First-principles data

| formula | symmetry | system | theory | remark | result | measured |
|---|---|---|---|---|---|---|
| SrPd2GaSi | P4/nmm | - | PBEsol | - | near-Fermi-level density of states (DOS, window half-width ≈ 0.4 eV) 0.568 states/eV per atom | - |
| Fe2In | P-3m1 | - | TASK | - | near-Fermi-level density of states (DOS, window half-width ≈ 0.4 eV) 0.372 states/eV per atom; spin polarization near the Fermi level -30.40 %; largest single-site spin moment (m$_{max}$) 2.778 μ_B | - |
| NbMoRu2Co2 | P-6m2 | 1 + 1 superlattice | r2SCAN | doubtful: the average over energy may be far from the value at the Fermi level itself, and can even change the other way | near-Fermi-level density of states (DOS, window half-width ≈ 0.4 eV) 0.644 states/eV per atom | - |
| Co6AlGa | P4/nmm | 2 + 2 superlattice | MS-PBEl | doubtful: the run may have ended in a false, metastable or unconverged electronic or spin state | near-Fermi-level density of states (DOS, window half-width ≈ 0.4 eV) 0.683 states/eV per atom; spin polarization near the Fermi level -49.08 %; largest single-site spin moment (m$_{max}$) 1.759 μ_B | - |
| Sc$_4$AuCuAgCd | R$\bar{3}$m, No. 166 | periodic 2/2 multilayer | r2SCAN | - | near-Fermi-level density of states (DOS, window half-width ≈ 0.4 eV) 0.758 states/eV per atom | - |
| A15 V$_3$Al | - | - | PBEsol | - | near-Fermi-level density of states (DOS, window half-width ≈ 0.4 eV) 1.499 states/eV per atom | - |
| TiRhCu | Cmcm, No. 63 | - | r2SCAN | - | near-Fermi-level density of states (DOS, window half-width ≈ 0.4 eV) 0.460 states/eV per atom | - |
| LiYbAg$_2$SbP | P3m1, No. 156 | periodic 1/1 multilayer | HSE06 | - | near-Fermi-level density of states (DOS, window half-width ≈ 0.4 eV) 0.380 states/eV per atom | - |
| Mg$_2$TiNb$_2$In | Cm, No. 8 | periodic 2/2 multilayer | r2SCAN | - | near-Fermi-level density of states (DOS, window half-width ≈ 0.4 eV) 0.749 states/eV per atom | - |
| A15 V$_3$Sn | Pm$\bar{3}$n, No. 223 | - | r2SCAN | - | near-Fermi-level density of states (DOS, window half-width ≈ 0.4 eV) 1.275 states/eV per atom | - |
| Co$_8$N | Fm$\bar{3}$m, No. 225 | - | HSE06 | - | near-Fermi-level density of states (DOS, window half-width ≈ 0.4 eV) 0.404 states/eV per atom; spin polarization near the Fermi level -49.36 %; largest single-site spin moment (m$_{max}$) 1.994 μ_B | - |
| Ga$_4$AsPSb$_2$ | C2/m, No. 12 | periodic 1/1 multilayer | HSE06 | - | near-Fermi-level density of states (DOS, window half-width ≈ 0.4 eV) 0.349 states/eV per atom | - |
| BaSrCu2Si4 | C2/m | 2 + 2 superlattice | PBEsol | - | near-Fermi-level density of states (DOS, window half-width ≈ 0.4 eV) 0.390 states/eV per atom | - |
| CsRbCd$_2$SbBi | Pmm2, No. 25 | periodic 1/1 multilayer | PBEsol | doubtful: the k-mesh, or the interpolation on it, may be too coarse | near-Fermi-level density of states (DOS, window half-width ≈ 0.4 eV) 0.117 states/eV per atom | - |
| L10 NiFe | P4/mmm | - | r2SCAN-L | - | near-Fermi-level density of states (DOS, window half-width ≈ 0.4 eV) 0.646 states/eV per atom; spin polarization near the Fermi level -42.75 %; largest single-site spin moment (m$_{max}$) 2.658 μ_B | Fe0.5Ni0.5 (alloy, Fm-3m): ordered moment 2.54 μB (single crystal, for Fe, 300 K, disordered, neutron scattering) |
| YAgGe | P6$_3$/mmc, No. 194 | - | r2SCAN | - | near-Fermi-level density of states (DOS, window half-width ≈ 0.4 eV) 0.302 states/eV per atom | - |